First-principles data

Calculations on S substituting for Zr in free-standing monolayer 1T-ZrS₂ with r2SCAN+rVV10 (remark: an unsure charge correction; such values missed their lab check) yield an ε(2+/0) − E_v of -0.13 eV, an E_c − ε(2+/0) of 1.67 eV and a vacuum-referenced (+2/0) charge transition level of -6.93 eV.
With r2SCAN, we obtain for a substitutional aluminum impurity at the hafnium site in hafnia (Pca2₁) an aluminum Bader net charge at a total defect charge of +1 of 2.60 e and an aluminum Bader net charge at a total defect charge of -1 of 2.59 e.
With scalar-relativistic r2SCAN, we obtain for a neutral B atom interacting with a neutral F atom in vacuum (different orbitals for different spins, lowest state found) (remark: spin-contaminated, so the true ground state's may differ) a number of spin-up minus spin-down electrons with the atoms 0.4 Å apart of 0.00.
With r2SCAN+rVV10, we obtain for ZrO₂ with the monoclinic P21/c structure, Be acceptors on 3.12% of the cation sublattice, O-site vacancies (1.56%) providing charge compensation (coherent with the (111) plane of the polar phase at 0% biaxial strain, in its own most stable orientation, one SQS supercell (Zr₃₁BeO₆₃)) (remark: the monoclinic phase is strongly distorted) a mean Bader charge on Be atoms of 1.76 e, a mean Bader charge on Zr atoms of 2.69 e and a mean Bader charge on O atoms of -1.35 e.